Calculated properties

When atomic O on the Ir(111) surface (the most weakly bound atom of an adsorbed layer of 5.2 O atoms/nm² (3 per cell), with the others left on the surface, most stable site) is calculated with rev-vdW-DF2, the height of O above the clean surface's top atoms is 1.37 Å, the distance from O to the nearest Ir is 2.07 Å, the distance from O to the nearest other O of the layer is 4.73 Å and the Bader charge of O is -0.70 e.

When GeCl4 on the hydroxylated (-111) facet of monoclinic-phase ZrO2 bearing 4.5 bridging OH nm⁻² (coverage 0.75 per nm², intact) is calculated with HSE06-D3//r²SCAN+rVV10 (remark: not checked against measurements; a bond of the surface opens), the adsorption energy (negative if bound) is -2.32 eV.